HSE run on monoclinic ZrO2 (P21/c), C on O's site next to Nb on Zr's site, charge 0, spin 1/2, on the O site with 4 Zr at a mean 2.21 Å, about C1 symmetry, nucleus: Nb with 6 O at 1.94 to 2.33 Å and 1 C at 2.01 Å, part of the defect, 2.01 Å from the atom with the most spin (remark: transition-metal guests' couplings missed their lab check; this charge is never the stable one) finished: principal ⁹³Nb hyperfine value (smallest in size) = -25.1 MHz, principal ⁹³Nb hyperfine value (middle in size) = -38.1 MHz, principal ⁹³Nb hyperfine value (largest in size) = -43.1 MHz, core-polarization part of the isotropic ⁹³Nb hyperfine coupling = 1.23 MHz